{"compound": "YCo2In", "space_group": "Pmma", "method": "r²SCAN", "remark": "the magnetic order is undecided", "maximum atomic magnetic moment μ_max [μ_B]": 1.92, "μ0M [T]": 0.00, "magnitude of the spin polarisation of the Fermi-level density of states [%]": 0.00, "FM stabilisation energy against the most favourable competing order [meV per magnetic atom]": -2}
{"compound": "orthorhombic SrRuO3", "method": "r²SCAN", "maximum atomic magnetic moment μ_max [μ_B]": 1.13, "μ0M [T]": 0.38, "magnitude of the spin polarisation of the Fermi-level density of states [%]": 100, "FM stabilisation energy against the most favourable competing order [meV per magnetic atom]": 81, "measured": "ordered moment 1.4 μB (perovskite, for Ru, neutron diffraction), saturation magnetisation 0.25 T (orthorhombic, 0 K)"}
{"compound": "CuMg(SO4)2", "space_group": "P21/c", "method": "r²SCAN+U", "maximum atomic magnetic moment μ_max [μ_B]": 0.75, "μ0M [T]": 0.00, "FM stabilisation energy against the most favourable competing order [meV per magnetic atom]": -7}
{"compound": "Ba4RhO6", "space_group": "I4/mmm", "method": "r²SCAN", "remark": "the magnetic order is undecided", "maximum atomic magnetic moment μ_max [μ_B]": 0.54, "μ0M [T]": 0.07, "magnitude of the spin polarisation of the Fermi-level density of states [%]": 83, "FM stabilisation energy against the most favourable competing order [meV per magnetic atom]": 0.0}